Relaxed structures from a DFT study of interstitial H in amorphous In-Sn oxide (In:Sn = 5:1)

They can include metastable forms and reference structures, such as a clean host or a free molecule. Learned potentials proposed many of the starting structures, and made any amorphous part.

A periodic cell (HIn50O95Sn10, charge -1), relaxed in r2SCAN:
156
Lattice="12.5885 0 0 0 12.5885 0 0 0 12.5885" pbc="T T T"
O 8.757 5.567 0.03
In 7.859 7.586 0.024
O 3.367 8.05 0.031
Sn 10.687 5.875 0.306
In 4.384 6.16 0.341
In 1.305 7.142 0.29
In 7.011 4.37 0.354
O 2.361 2.53 0.628
In 0.264 3.349 0.608
O 10.714 3.711 0.615
O 6.388 6.303 0.689
O 0.964 9.323 0.869
O 3.719 11.659 0.867
In 4.322 9.577 1.014
O 6.88 0.118 1.079
O 4.619 4.087 1.102
In 11.322 9.202 1.087
O 10.167 11.062 1.158
In 1.95 0.523 1.384
O 12.09 7.081 1.445
In 8.015 10.769 1.51
O 2.559 6.07 1.611
O 9.451 1.586 1.819
In 11.075 0.214 1.886
O 0.087 1.586 1.893
O 8.27 8.503 1.978
O 5.938 10.197 2.219
In 2.851 3.969 2.268
O 10.255 5.657 2.426
In 5.114 12.166 2.375
In 9.598 3.64 2.528
O 7.468 3.803 2.476
O 0.603 4.288 2.515
In 7.575 1.348 2.768
O 5.114 6.84 2.806
O 3.353 9.124 2.917
In 1.291 9.824 2.959
O 1.565 11.925 2.968
In 6.476 8.308 3.108
O 11.776 9.473 3.134
O 7.833 11.783 3.329
O 5.591 1.28 3.418
In 12.366 6.044 3.38
In 3.154 6.986 3.523
In 9.447 7.256 3.502
O 2.505 2.4 3.668
In 6.096 5.11 3.663
In 0.361 2.572 3.887
O 3.725 4.939 3.913
O 1.139 7.497 3.949
O 11.043 12.235 3.857
O 10.794 2.83 4.035
O 7.527 6.72 4.227
O 4.122 11.84 4.39
O 9.159 8.899 4.707
In 10.875 10.343 4.847
O 8.099 1.614 4.868
O 10.876 6.311 4.928
O 6.04 9.215 4.96
In 3.981 9.811 5.003
O 1.817 10.263 5.05
In 2.118 12.483 5.003
O 5.819 3.597 5.078
In 7.59 10.679 5.062
In 10.035 0.85 5.183
O 0.451 1.061 5.277
In 3.654 3.382 5.279
In 5.363 0.719 5.445
O 0.218 4.261 5.356
O 8.664 4.445 5.394
H 5.485 5.988 5.511
O 3.326 7.789 5.566
In 10.666 4.106 5.772
O 9.319 11.519 5.754
In 1.282 8.433 5.934
Sn 7.474 3.068 6.127
O 3.531 1.518 6.19
In 7.805 7.579 6.175
O 11.805 9.024 6.234
O 6.289 11.739 6.472
O 10.673 2.108 6.757
O 2.961 4.699 6.807
In 4.369 6.428 6.84
In 11.098 7.137 6.904
O 0.64 6.642 6.974
O 7.964 9.513 6.979
O 11.424 11.684 7.046
O 6.105 1.965 7.116
Sn 0.985 4.572 7.188
O 3.996 10.099 7.163
In 12.513 0.912 7.293
O 1.843 12.39 7.323
O 6.136 7.571 7.47
O 9.149 6.702 7.592
In 5.974 9.771 7.662
O 1.121 2.661 7.827
O 11.208 4.861 7.771
In 9.105 11.131 7.834
O 8.512 0.508 7.94
O 8.287 3.493 8.038
O 1.467 9.342 8.011
In 2.975 1.639 8.322
In 12.061 10.215 8.3
In 6.426 0.26 8.402
Sn 2.699 10.978 8.435
O 5.215 5.166 8.47
In 9.763 1.849 8.723
O 3.151 7.006 8.721
O 11.624 8.137 8.832
Sn 9.397 5.107 8.937
O 4.225 12.442 8.857
In 1.025 7.374 8.971
O 7.198 10.951 9.063
O 11.63 0.973 9.241
O 1.219 5.168 9.197
In 6.379 3.622 9.371
In 6.44 6.95 9.483
O 10.131 10.365 9.466
O 5.449 9.005 9.615
O 3.747 3.169 9.672
Sn 3.521 5.196 9.668
O 0.626 11.331 9.723
O 7.657 5.319 9.85
O 6.492 1.648 9.918
O 10.135 3.398 10.104
O 2.261 0.959 10.22
In 12.126 4.409 10.247
O 10.605 6.05 10.313
In 10.216 8.323 10.4
O 3.04 10.389 10.446
O 7.993 8.172 10.481
In 3.677 8.338 10.525
Sn 0.335 0.696 10.754
O 4.775 6.554 10.762
Sn 6.783 10.007 10.825
O 1.415 8.046 10.899
O 8.767 0.506 11.074
O 0.188 2.692 11.232
In 3.781 12.34 11.155
O 5.664 4.038 11.308
O 5.819 11.731 11.263
In 10.06 11.435 11.443
In 1.017 10.174 11.487
O 2.898 4.921 11.595
O 11.507 9.824 11.601
Sn 6.804 0.886 11.767
Sn 3.938 3.155 11.906
In 9.788 2.16 12.04
O 8.331 10.362 12.048
O 11.267 0.535 12.111
O 12.568 5.366 12.145
O 4.743 1.366 12.152
O 1.263 12.181 12.245
O 7.769 2.551 12.41
O 5.984 8.945 12.35
O 10.074 7.831 12.499

A periodic cell (HIn50O95Sn10, charge -1), relaxed in HSE06:
156
Lattice="12.5885 0 0 0 12.5885 0 0 0 12.5885" pbc="T T T"
O 8.755 5.579 0.006
In 7.857 7.584 0.028
O 3.379 8.067 0.017
In 4.371 6.163 0.319
In 1.3 7.158 0.296
In 7.011 4.381 0.36
Sn 10.668 5.869 0.357
O 2.351 2.529 0.633
In 0.229 3.331 0.625
O 10.682 3.694 0.632
O 6.366 6.308 0.637
O 0.961 9.316 0.852
O 3.718 11.658 0.87
In 4.331 9.579 1.015
O 6.854 0.102 1.1
O 4.588 4.094 1.084
In 11.323 9.2 1.079
O 10.169 11.062 1.155
In 1.927 0.517 1.353
O 12.089 7.075 1.458
In 8 10.735 1.497
O 2.565 6.095 1.603
O 9.432 1.576 1.847
In 11.053 0.215 1.893
O 0.077 1.568 1.898
O 8.25 8.476 1.986
O 5.926 10.209 2.239
In 2.843 3.987 2.262
O 10.231 5.649 2.43
In 5.078 12.161 2.383
O 7.461 3.894 2.467
O 0.604 4.292 2.505
In 9.562 3.624 2.559
In 7.619 1.213 2.816
O 5.139 6.856 2.816
O 3.353 9.124 2.912
In 1.304 9.825 2.937
O 1.59 11.918 2.942
In 6.479 8.327 3.135
O 11.802 9.481 3.106
O 7.918 11.704 3.328
In 12.377 6.05 3.371
O 5.651 1.196 3.479
In 3.175 6.991 3.523
In 9.418 7.213 3.534
O 2.51 2.454 3.685
In 6.103 5.125 3.668
In 0.38 2.581 3.893
O 3.752 4.949 3.892
O 11.048 12.205 3.853
O 10.828 2.836 4.011
O 1.161 7.473 3.953
O 7.51 6.735 4.278
O 4.082 11.839 4.423
O 9.161 8.884 4.698
In 10.852 10.299 4.803
O 8.178 1.604 4.858
O 10.898 6.317 4.905
O 6.039 9.244 4.963
In 3.976 9.804 5.013
O 1.813 10.242 5.03
In 2.078 12.433 4.988
O 5.837 3.618 5.081
In 7.598 10.686 5.092
In 10.088 0.813 5.197
O 0.46 1.051 5.266
In 3.666 3.414 5.283
O 8.695 4.401 5.332
O 0.226 4.254 5.369
In 5.311 0.693 5.495
H 5.468 5.996 5.539
O 3.326 7.797 5.57
In 10.684 4.095 5.745
O 9.345 11.494 5.774
In 1.276 8.424 5.923
Sn 7.496 3.053 6.084
O 3.548 1.578 6.229
In 7.786 7.598 6.201
O 11.805 9.027 6.212
O 6.299 11.74 6.488
O 10.705 2.097 6.729
O 2.944 4.727 6.79
In 4.357 6.434 6.857
In 11.106 7.141 6.884
O 0.633 6.65 6.978
O 7.953 9.524 6.988
O 6.168 1.931 7.08
O 11.431 11.707 7.093
Sn 0.982 4.576 7.193
O 4.007 10.104 7.168
In 12.547 0.911 7.293
O 1.859 12.377 7.306
O 9.161 6.704 7.541
O 6.127 7.581 7.499
O 11.184 4.855 7.719
In 5.973 9.785 7.687
O 1.14 2.664 7.801
In 9.121 11.124 7.85
O 8.556 0.493 8.012
O 8.306 3.499 7.992
O 1.468 9.351 8.006
In 2.972 1.651 8.332
In 12.066 10.22 8.304
In 6.469 0.276 8.414
Sn 2.706 10.979 8.422
O 5.2 5.142 8.481
In 9.812 1.884 8.67
O 3.131 6.987 8.736
O 11.625 8.156 8.822
O 4.227 12.45 8.847
Sn 9.406 5.114 8.885
In 1.012 7.373 8.971
O 7.191 10.951 9.073
O 11.666 1.031 9.227
O 1.166 5.17 9.193
In 6.409 3.638 9.387
In 6.438 6.963 9.5
O 10.123 10.355 9.482
O 5.443 9.02 9.638
O 3.693 3.176 9.704
Sn 3.534 5.198 9.68
O 0.592 11.335 9.736
O 7.665 5.333 9.784
O 6.501 1.665 9.923
O 10.128 3.402 10.085
O 2.245 0.93 10.205
O 10.599 6.059 10.237
In 12.103 4.418 10.276
In 10.22 8.312 10.401
O 3.027 10.4 10.42
O 7.986 8.172 10.496
In 3.662 8.346 10.518
O 4.771 6.571 10.745
Sn 0.324 0.704 10.752
Sn 6.782 10.016 10.837
O 1.412 8.047 10.898
In 3.801 12.349 11.106
O 8.734 0.481 11.158
O 0.183 2.699 11.25
O 5.658 4.042 11.306
O 5.825 11.744 11.262
In 1 10.18 11.476
In 10.052 11.429 11.46
O 2.906 4.941 11.592
O 11.497 9.817 11.608
Sn 6.792 0.896 11.789
Sn 3.929 3.165 11.908
In 9.764 2.161 12.029
O 11.245 0.547 12.084
O 4.729 1.373 12.124
O 8.331 10.348 12.053
O 12.513 5.367 12.162
O 1.223 12.18 12.241
O 7.755 2.56 12.417
O 6.001 8.978 12.373
O 10.085 7.817 12.501

A periodic cell (HIn50O95Sn10, charge -1), relaxed in r2SCAN:
156
Lattice="12.5885 0 0 0 12.5885 0 0 0 12.5885" pbc="T T T"
O 8.78 5.53 0.012
O 3.283 7.982 0.125
Sn 10.718 5.893 0.229
In 7.021 4.39 0.266
In 1.297 7.13 0.274
In 4.353 6.157 0.407
In 0.281 3.344 0.62
O 10.737 3.741 0.594
O 6.381 6.323 0.619
O 2.368 2.522 0.678
O 0.962 9.362 0.842
O 3.718 11.747 0.908
O 6.89 0.177 1.036
In 4.164 9.648 1.006
In 11.315 9.236 1.077
O 10.09 11.085 1.147
O 4.634 4.1 1.184
In 1.95 0.5 1.377
O 12.082 7.115 1.403
In 7.998 10.747 1.556
O 2.487 6.015 1.666
O 9.429 1.654 1.79
O 8.13 8.488 1.829
In 11.039 0.246 1.854
O 0.075 1.591 1.901
O 5.895 10.159 2.079
In 2.825 3.97 2.318
O 7.463 3.812 2.429
O 10.188 5.768 2.397
In 5.219 12.181 2.408
In 9.628 3.721 2.466
O 0.556 4.276 2.541
In 7.533 1.469 2.731
O 5.034 6.859 2.696
O 3.309 9.138 2.92
In 1.288 9.872 2.94
O 1.536 11.964 2.996
In 6.419 8.31 3.058
O 11.825 9.597 3.092
In 12.336 6.068 3.313
O 7.503 11.892 3.327
O 5.548 1.419 3.436
In 6.033 5.097 3.446
In 3.103 6.993 3.499
In 9.406 7.349 3.604
O 2.476 2.457 3.735
O 10.917 12.366 3.839
In 0.308 2.586 3.911
O 3.795 4.965 3.937
O 1.107 7.515 3.937
O 9.167 9.365 4.044
O 10.723 2.946 4.057
O 7.421 6.707 4.145
O 4.112 11.87 4.35
O 8.101 1.914 4.829
In 10.884 10.459 4.802
O 10.957 6.253 4.899
O 5.939 9.255 4.874
In 3.932 9.83 4.965
In 7.606 10.587 4.972
In 2.119 12.524 5.008
O 1.81 10.261 5.056
In 9.916 0.914 5.228
O 0.425 1.064 5.274
In 3.69 3.394 5.303
O 5.825 4.126 5.328
In 5.381 0.681 5.421
O 0.212 4.205 5.418
O 3.343 7.709 5.546
H 9.465 7.692 5.716
O 9.244 11.561 5.736
In 10.663 4.158 5.814
O 8.634 4.79 5.805
In 1.213 8.426 5.902
O 3.549 1.529 6.19
Sn 7.432 3.243 6.202
O 11.736 9.032 6.198
In 7.892 7.064 6.294
O 6.301 11.7 6.431
O 10.614 2.145 6.784
O 2.926 4.712 6.784
O 7.969 9.332 6.813
In 11.02 7.144 6.943
O 11.435 11.687 6.946
O 6.107 1.974 7.021
In 4.191 6.423 6.953
O 0.616 6.66 6.999
O 4.004 10.054 7.115
Sn 0.939 4.58 7.228
In 12.48 0.929 7.279
O 6.09 7.302 7.267
O 1.834 12.391 7.304
In 6.004 9.631 7.462
O 11.249 4.861 7.849
In 9.005 11.031 7.765
O 8.486 0.445 7.926
O 1.105 2.662 7.864
O 9.171 6.725 8.043
O 1.443 9.359 7.96
O 8.244 3.451 8.149
In 12.026 10.234 8.249
In 6.392 0.216 8.346
In 2.951 1.637 8.326
Sn 2.718 10.957 8.377
O 5.154 5.136 8.495
In 9.701 1.779 8.765
O 3.146 7.01 8.766
O 11.632 8.144 8.844
O 4.209 12.447 8.795
O 7.15 10.864 8.944
In 1.047 7.422 8.975
Sn 9.391 5.034 9.12
O 11.605 0.951 9.228
O 1.257 5.181 9.228
In 6.317 3.594 9.405
In 6.411 6.877 9.449
O 5.505 8.861 9.399
O 10.074 10.341 9.412
O 3.694 3.17 9.714
O 0.574 11.317 9.708
Sn 3.474 5.2 9.755
O 6.445 1.618 9.858
O 7.598 5.259 9.972
O 10.159 3.343 10.139
O 2.24 0.92 10.206
In 12.185 4.375 10.263
In 10.177 8.318 10.344
O 3.048 10.393 10.386
O 10.657 5.979 10.479
O 7.928 8.146 10.515
In 3.812 8.402 10.646
Sn 0.31 0.66 10.744
Sn 6.722 9.994 10.723
O 4.75 6.529 10.796
O 1.423 8.072 10.901
O 8.765 0.522 11.002
O 5.826 11.775 11.124
In 3.781 12.34 11.115
O 0.205 2.654 11.248
O 5.603 4.018 11.333
In 0.981 10.161 11.447
In 9.978 11.418 11.432
O 11.454 9.866 11.591
Sn 6.795 0.888 11.715
O 2.876 4.904 11.68
Sn 3.909 3.139 11.961
O 5.493 9.097 12.026
O 8.204 10.362 12.032
O 11.23 0.521 12.116
O 4.736 1.36 12.129
In 9.789 2.157 12.052
O 0.053 5.336 12.176
O 1.235 12.164 12.241
O 7.765 2.572 12.314
O 10.09 7.845 12.451
In 7.927 7.515 12.573

A periodic cell (HIn50O95Sn10, charge -1), relaxed in HSE06:
156
Lattice="12.5885 0 0 0 12.5885 0 0 0 12.5885" pbc="T T T"
O 8.776 5.522 0.027
O 3.279 7.992 0.132
Sn 10.712 5.879 0.244
In 6.999 4.392 0.285
In 1.298 7.14 0.281
In 4.345 6.165 0.397
In 0.261 3.318 0.63
O 10.722 3.722 0.587
O 6.367 6.333 0.574
O 2.361 2.522 0.681
O 0.947 9.365 0.832
O 3.707 11.755 0.939
In 4.151 9.663 1.016
O 6.848 0.197 1.057
In 11.309 9.23 1.081
O 4.614 4.101 1.151
O 10.087 11.09 1.152
In 1.933 0.487 1.351
O 12.085 7.111 1.403
In 7.984 10.747 1.543
O 2.501 6.029 1.668
O 9.41 1.65 1.798
O 8.108 8.508 1.813
In 11.013 0.253 1.867
O 0.065 1.571 1.903
O 5.878 10.172 2.088
In 2.833 3.983 2.308
O 7.456 3.832 2.438
O 10.183 5.762 2.392
In 5.197 12.178 2.416
In 9.616 3.714 2.46
O 0.562 4.278 2.526
O 5.07 6.862 2.713
In 7.544 1.426 2.761
O 3.3 9.128 2.919
In 1.287 9.864 2.925
O 1.542 11.946 2.973
In 6.436 8.322 3.061
O 11.834 9.589 3.085
In 12.348 6.066 3.297
O 7.571 11.858 3.318
O 5.58 1.356 3.482
In 6.063 5.117 3.491
In 3.128 6.986 3.501
O 2.483 2.51 3.742
In 9.419 7.306 3.651
O 10.907 12.336 3.843
In 0.327 2.604 3.912
O 3.833 4.966 3.92
O 1.13 7.48 3.944
O 10.758 2.973 4.02
O 9.171 9.318 4.071
O 7.43 6.727 4.178
O 4.083 11.863 4.384
O 8.162 1.912 4.816
In 10.879 10.423 4.796
O 10.976 6.265 4.879
O 5.947 9.276 4.856
In 3.935 9.81 4.956
O 1.811 10.23 5.039
In 7.619 10.585 4.979
In 2.085 12.461 4.989
In 9.93 0.868 5.238
O 0.457 1.067 5.252
In 3.689 3.42 5.304
O 5.845 4.098 5.327
O 0.213 4.208 5.43
In 5.342 0.661 5.463
O 3.352 7.705 5.548
H 9.475 7.678 5.744
In 10.671 4.155 5.783
O 8.654 4.761 5.774
O 9.26 11.526 5.774
In 1.208 8.41 5.892
O 3.576 1.584 6.226
Sn 7.458 3.229 6.178
O 11.74 9.015 6.195
In 7.888 7.114 6.327
O 6.319 11.7 6.444
O 10.638 2.13 6.739
O 2.918 4.746 6.762
O 7.945 9.333 6.83
O 11.491 11.686 6.924
O 6.173 1.942 6.998
In 4.179 6.44 6.981
O 0.614 6.666 7.012
In 11.03 7.131 6.95
O 4.016 10.044 7.1
Sn 0.943 4.587 7.229
In 12.516 0.926 7.254
O 6.084 7.291 7.292
O 1.857 12.373 7.281
In 6.001 9.653 7.483
O 1.125 2.668 7.824
O 11.223 4.864 7.811
In 8.985 11.015 7.794
O 8.53 0.429 7.998
O 9.184 6.729 8.037
O 1.445 9.373 7.958
O 8.263 3.459 8.128
In 12.026 10.239 8.243
In 2.95 1.651 8.323
Sn 2.744 10.954 8.342
In 6.431 0.24 8.355
O 5.138 5.117 8.518
In 9.759 1.82 8.699
O 3.128 6.995 8.778
O 4.223 12.452 8.768
O 11.633 8.154 8.853
In 1.043 7.433 8.982
O 7.136 10.871 8.957
Sn 9.41 5.038 9.097
O 11.642 1.003 9.189
O 1.224 5.183 9.225
In 6.356 3.614 9.423
O 5.507 8.869 9.407
O 10.065 10.333 9.417
In 6.401 6.887 9.471
O 3.625 3.179 9.749
O 0.486 11.317 9.743
Sn 3.478 5.205 9.768
O 6.443 1.638 9.864
O 7.613 5.278 9.931
O 10.161 3.341 10.121
O 2.212 0.872 10.15
In 12.187 4.376 10.296
O 3.028 10.411 10.34
In 10.182 8.324 10.355
O 10.656 5.963 10.468
O 7.917 8.153 10.543
Sn 0.292 0.657 10.729
In 3.805 8.429 10.659
Sn 6.709 10.006 10.735
O 4.737 6.556 10.788
O 1.42 8.085 10.906
In 3.79 12.356 11.044
O 8.723 0.496 11.09
O 5.823 11.794 11.119
O 0.215 2.649 11.254
O 5.594 4.028 11.325
In 0.947 10.169 11.443
In 9.963 11.416 11.453
O 11.422 9.857 11.611
Sn 6.772 0.902 11.732
O 2.881 4.929 11.681
In 9.76 2.151 12.036
Sn 3.896 3.152 11.955
O 5.433 9.16 12.008
O 8.183 10.365 12.04
O 11.212 0.529 12.083
O 4.704 1.367 12.087
O 0.032 5.329 12.197
O 1.22 12.17 12.224
O 7.745 2.588 12.313
O 10.099 7.822 12.451
In 7.946 7.498 12.584

A periodic cell (HIn50O95Sn10, charge -1), relaxed in r2SCAN:
156
Lattice="12.5885 0 0 0 12.5885 0 0 0 12.5885" pbc="T T T"
In 7.88 7.751 0.017
O 3.362 8.06 0.033
Sn 10.691 5.814 0.302
In 1.296 7.129 0.279
In 6.976 4.301 0.419
In 4.496 6.251 0.398
In 0.306 3.37 0.492
O 2.396 2.567 0.596
O 10.744 3.689 0.643
O 6.572 6.303 0.636
O 0.959 9.316 0.852
O 3.704 11.641 0.85
In 4.331 9.604 0.979
O 6.904 0.041 1.087
O 4.715 4.137 1.059
In 11.331 9.172 1.14
O 10.195 11.08 1.156
In 1.97 0.545 1.351
O 12.092 7.033 1.505
O 2.598 6.072 1.59
In 8.069 10.819 1.565
O 0.092 1.579 1.824
In 11.084 0.214 1.947
O 9.459 1.592 1.852
O 8.342 8.612 1.928
In 2.9 4.001 2.228
O 9.984 5.724 2.25
O 5.975 10.178 2.195
O 0.629 4.275 2.425
In 5.114 12.123 2.353
In 9.634 3.668 2.543
O 7.492 3.799 2.523
In 7.529 1.43 2.721
O 5.149 6.794 2.705
O 3.408 9.126 2.888
In 1.36 9.865 2.94
In 6.527 8.274 2.973
O 1.638 11.964 2.968
O 11.864 9.634 3.131
O 5.531 1.31 3.216
In 12.519 5.995 3.426
O 7.827 11.871 3.391
In 3.209 7.002 3.491
In 9.553 7.357 3.505
O 2.523 2.426 3.579
In 0.372 2.542 3.809
In 6.101 5.079 3.758
O 3.786 4.965 3.928
O 1.216 7.535 3.933
O 10.955 12.368 3.938
O 10.81 2.863 4.027
O 7.616 6.759 4.025
O 4.252 11.824 4.362
O 9.274 9.104 4.536
O 10.959 6.29 4.816
O 5.689 3.253 4.902
O 6.113 9.093 4.898
In 10.964 10.459 4.917
O 7.867 1.766 4.983
In 4.086 9.8 4.952
O 1.937 10.256 5.037
In 7.65 10.607 5.04
In 2.252 12.498 5.004
In 9.754 0.893 5.204
O 0.575 1.085 5.234
In 3.573 3.325 5.231
O 0.349 4.302 5.224
In 5.557 0.882 5.308
O 3.479 7.713 5.537
O 8.806 4.487 5.6
In 10.806 4.043 5.801
O 9.289 11.541 5.849
O 6.235 5.527 5.908
In 1.376 8.446 5.92
In 7.476 7.452 6.047
O 3.599 1.423 6.098
Sn 7.245 3.441 6.236
O 11.866 8.981 6.197
O 6.328 11.818 6.412
O 10.637 2.093 6.713
H 9.017 5.7 6.664
O 3.034 4.681 6.788
In 4.445 6.329 6.839
O 0.749 6.681 6.933
In 11.167 7.094 6.851
O 7.93 9.418 6.927
O 11.559 11.622 6.895
Sn 1.025 4.583 7.147
O 9.126 6.602 7.109
O 4.052 10.076 7.102
In 12.495 0.916 7.202
O 5.969 2.156 7.287
O 1.853 12.365 7.323
O 6.008 7.612 7.553
O 1.204 2.643 7.69
O 11.594 4.774 7.718
In 5.99 9.76 7.69
In 9.031 11.093 7.87
O 8.526 0.51 8.012
O 1.492 9.369 8.013
In 2.981 1.59 8.23
O 8.041 3.584 8.216
In 6.42 0.259 8.319
In 12.067 10.202 8.251
Sn 2.78 10.959 8.364
In 9.675 2.026 8.643
O 5.233 5.205 8.58
O 3.174 7.038 8.76
O 11.626 8.096 8.783
O 4.247 12.413 8.834
In 1.053 7.377 8.951
O 11.589 1.112 9.13
O 7.183 10.939 9.069
In 6.052 3.335 9.202
O 1.313 5.169 9.198
O 10.132 10.329 9.443
In 6.416 6.883 9.51
O 3.797 3.156 9.618
Sn 3.466 5.213 9.695
O 5.433 9.016 9.655
O 0.401 11.351 9.795
O 6.457 1.479 9.963
In 12.036 4.428 10.047
O 2.219 0.949 10.109
Sn 8.778 5.104 10.067
O 9.966 3.37 10.266
O 10.567 6.052 10.265
O 8.006 8.109 10.438
In 10.26 8.304 10.39
O 2.97 10.399 10.384
In 3.653 8.346 10.526
Sn 0.284 0.722 10.66
O 4.779 6.557 10.826
Sn 6.751 10.011 10.84
O 1.389 8.055 10.896
O 0.147 2.744 11.112
In 3.697 12.348 11.137
O 8.725 0.406 11.211
O 5.782 4.001 11.219
O 5.729 11.655 11.333
In 0.971 10.196 11.478
In 10.067 11.389 11.452
O 2.93 4.883 11.612
O 11.459 9.732 11.638
Sn 6.77 0.798 11.801
Sn 4.011 3.175 11.895
O 11.281 0.515 12.05
In 9.749 2.082 12.121
O 12.544 5.388 12.062
O 8.335 10.245 12.06
O 4.712 1.349 12.154
O 8.8 5.287 12.157
O 1.336 12.231 12.174
O 5.973 8.891 12.352
O 7.709 2.46 12.529
O 10.045 7.722 12.507

A periodic cell (HIn50O95Sn10, charge -1), relaxed in HSE06:
156
Lattice="12.5885 0 0 0 12.5885 0 0 0 12.5885" pbc="T T T"
In 7.891 7.772 0.04
O 3.373 8.108 0.039
Sn 10.718 5.807 0.334
In 1.312 7.156 0.288
In 6.968 4.282 0.419
In 4.533 6.309 0.428
In 0.315 3.349 0.502
O 6.603 6.278 0.536
O 2.41 2.561 0.615
O 10.764 3.661 0.654
O 0.95 9.335 0.83
O 3.719 11.683 0.914
O 4.712 4.16 1.015
In 4.329 9.637 1.015
O 6.87 0.098 1.131
In 11.332 9.17 1.125
O 10.203 11.083 1.145
In 1.969 0.534 1.331
O 12.113 7.041 1.48
O 2.626 6.085 1.551
In 8.065 10.828 1.558
O 0.102 1.573 1.832
In 11.089 0.218 1.931
O 9.456 1.572 1.851
O 8.331 8.641 1.92
In 2.911 4.017 2.208
O 5.96 10.222 2.22
O 10.057 5.708 2.281
O 0.649 4.288 2.406
In 5.115 12.156 2.407
In 9.638 3.648 2.522
O 7.506 3.789 2.514
O 5.156 6.871 2.608
In 7.575 1.371 2.812
O 3.381 9.141 2.896
In 1.352 9.872 2.918
O 1.607 11.965 2.947
In 6.543 8.313 2.993
O 11.872 9.572 3.115
O 5.602 1.254 3.422
In 12.509 5.985 3.413
O 7.875 11.83 3.385
In 3.244 7.003 3.491
In 9.577 7.353 3.527
O 2.554 2.495 3.611
In 0.414 2.586 3.81
In 6.159 5.147 3.785
O 3.852 4.968 3.851
O 1.233 7.484 3.905
O 10.998 12.288 3.897
O 10.837 2.883 4.009
O 7.662 6.78 3.974
O 4.157 11.816 4.407
O 9.273 9.124 4.493
O 10.966 6.295 4.815
O 8.071 1.682 4.945
O 6.097 9.143 4.884
In 10.965 10.402 4.892
O 5.832 3.436 5.037
In 4.044 9.789 4.969
O 1.877 10.256 5.022
In 2.15 12.468 4.992
In 7.678 10.61 5.053
In 9.938 0.821 5.223
O 0.531 1.107 5.223
In 3.678 3.397 5.228
O 0.335 4.318 5.205
In 5.394 0.722 5.444
O 3.39 7.78 5.53
O 8.746 4.46 5.637
O 5.917 6.021 5.655
In 10.778 4.06 5.769
In 1.309 8.441 5.874
O 9.334 11.511 5.877
In 7.384 7.484 6.037
O 3.542 1.506 6.11
Sn 7.421 3.12 6.222
O 11.824 8.954 6.204
O 6.337 11.74 6.462
H 8.958 5.723 6.649
O 10.639 2.106 6.722
O 3.008 4.731 6.753
In 4.355 6.457 6.887
O 0.746 6.701 6.934
In 11.144 7.055 6.878
O 7.902 9.418 6.914
O 11.642 11.635 6.856
O 9.075 6.636 7.042
Sn 1.006 4.603 7.116
O 4.05 10.069 7.115
In 12.52 0.937 7.217
O 6.018 1.956 7.206
O 1.873 12.372 7.311
O 11.565 4.833 7.636
O 1.178 2.672 7.686
O 6.013 7.634 7.674
In 5.977 9.747 7.733
In 9.001 11.038 7.878
O 1.472 9.387 8.008
O 8.553 0.451 8.082
In 2.955 1.608 8.219
O 8.017 3.43 8.178
In 12.055 10.213 8.239
In 6.45 0.205 8.382
Sn 2.774 10.955 8.352
O 5.251 5.203 8.567
In 9.701 1.987 8.661
O 3.162 7.023 8.764
O 11.62 8.101 8.787
O 4.237 12.399 8.829
In 1.045 7.39 8.936
O 11.61 1.116 9.127
O 7.179 10.892 9.106
In 6.059 3.321 9.176
O 1.282 5.177 9.168
O 10.126 10.312 9.437
O 3.83 3.14 9.521
In 6.396 6.859 9.568
Sn 3.471 5.183 9.659
O 5.387 9.053 9.722
O 0.353 11.353 9.808
O 6.444 1.473 9.971
O 2.202 0.944 10.082
In 12.07 4.438 10.094
Sn 8.81 5.087 10.141
O 9.992 3.354 10.258
O 10.585 6.044 10.255
In 10.261 8.289 10.395
O 2.939 10.417 10.369
O 7.988 8.075 10.47
In 3.623 8.346 10.54
Sn 0.282 0.717 10.659
O 4.731 6.544 10.835
O 1.396 8.048 10.89
Sn 6.721 10.008 10.885
O 0.154 2.731 11.126
In 3.706 12.366 11.08
O 5.778 3.98 11.188
O 8.711 0.39 11.261
O 5.729 11.673 11.353
O 2.889 4.799 11.526
In 0.955 10.203 11.461
In 10.059 11.381 11.454
O 11.442 9.721 11.633
Sn 6.764 0.816 11.821
Sn 4.021 3.187 11.89
O 11.276 0.509 12.027
O 4.693 1.359 12.117
In 9.754 2.076 12.124
O 12.54 5.371 12.077
O 8.32 10.256 12.065
O 8.861 5.243 12.196
O 1.345 12.233 12.157
O 5.983 8.907 12.412
O 7.723 2.479 12.476
O 10.047 7.702 12.511
